Simulation summary

compound; symmetry; functional; remark; formation energy [eV atom⁻¹]
monoclinic Pt3NiGe2Si2; Pm, monoclinic; vdW-DF-cx; -; -0.5
orthorhombic Ag3In3AuSb; Pmm2, orthorhombic; PBE; doubtful: it includes the strain energy of another functional's geometry; 0.0
cubic Sc2PdIn; F-43m, cubic; r2SCAN; -; -0.5
orthorhombic GaB2AsSb2; Imm2, orthorhombic; PET-OMAD-S+D3(BJ) (machine-learned potential); -; 0.2
Sc4InAl3N8; C2/m; r2SCAN; doubtful: it includes the strain energy of another functional's geometry; -1.5
PdCoGe2; Pmm2; PBE; doubtful: it includes the strain energy of another functional's geometry; -0.2
rhombohedral ZrNbC2; R-3m, rhombohedral; PET-OMAD-S (machine-learned potential); -; -0.8
trigonal HfMoN2; P-3m1, trigonal; PBEsol; -; -1.1